DFT results

compound  symmetry  case  theory  remark  result
rhombohedral HgCdTe2  R3m  n-type carriers  HSE06 with spin–orbit coupling  -  thermopower S with 1e+18 carriers/cm³ at 300 K -111 μV K⁻¹; thermopower S with 1e+19 carriers/cm³ at 300 K -39 μV K⁻¹
tetragonal silver hexafluorotitanate  P42/mnm  hole-type charge carriers  r2SCAN with spin–orbit coupling  The holes are so heavy that they may hop rather than move in bands, which the calculation assumes  thermopower S with 1e+18 carriers/cm³ at 300 K 796 μV K⁻¹; thermopower S with 1e+19 carriers/cm³ at 300 K 597 μV K⁻¹; thermopower S with 1e+20 carriers/cm³ at 300 K 399 μV K⁻¹; thermopower S with 1e+21 carriers/cm³ at 300 K 204 μV K⁻¹